{"formula": "Y2NBi", "sg": "P4/nmm", "case": "-2% biaxial strain in the (110) plane", "xc": "r2SCAN+SOC", "DOS near E_F (about ±0.2 eV) [states/eV per atom]": 0.074, "strain energy per atom [meV per atom]": 11.49, "⟨σ_∥⟩ (tension positive) [GPa]": -4.126}
{"formula": "MgLu3O (magnesium lutetium oxide)", "sg": "Pmmm", "xc": "r2SCAN+D3(BJ)", "DOS near E_F (about ±0.2 eV) [states/eV per atom]": 0.644}